Computed values

When a Fe-on-Si substitution (Fe_{Si}) in 3C-SiC (3C polytype, charge 0, spin 2, about C3v symmetry, nucleus: C with 3 Si at 1.86 to 1.89 Å and 1 Fe at 1.97 Å, 1.97 Å from the atom with the most spin, mean of 3 alike) is calculated with r2SCAN on HSE06 geometries (remark: may be spin-contaminated; in a test radical the isotropic part was over 25% off the all-electron value), the isotropic ¹³C hyperfine coupling a is 6.01 MHz and the axial ¹³C hyperfine coupling b (A∥ = a + 2b) is 3.59 MHz. When Al on C's site next to Be on C's site in C (Fd-3m) (charge +1, spin 1, about C3v symmetry, nucleus: C with 4 C at 1.52 to 1.55 Å, 1.52 Å from the atom with the most spin, mean of 6 alike) is calculated with r2SCAN on HSE06 geometries (remark: in a test radical the isotropic part was over 25% off the all-electron value), the isotropic ¹³C hyperfine coupling a is -2.04 MHz and the axial ¹³C hyperfine coupling b (A∥ = a + 2b) is 1.81 MHz.